With optB88-vdW//rev-vdW-DF2, we obtain for NH₂ on F-precovered Ir(111) (13.6 F/nm²) (1.03 nm² cell) (remark: the same calculation in rev-vdW-DF2 missed its lab check on clean surfaces) a formation energy w.r.t. NH₃(g) + H₂(g) of -1.21 eV and a weakening of adsorption relative to the clean surface (positive if weaker) of -0.74 eV.
Calculations on a Zr_Si center in beta-silicon nitride (charge -1, spin 1/2, about Cs symmetry, nucleus: Si with 4 N at 1.65 to 1.75 Å, 3.06 Å from the atom with the most spin, mean of 2 alike) with r²SCAN on HSE06 geometries (remark: the isotropic part lacks core polarization) yield an isotropic HFCC of ²⁹Si of -55.5 MHz and a ²⁹Si anisotropic hyperfine parameter b (with A∥ = a + 2b) of -2.71 MHz.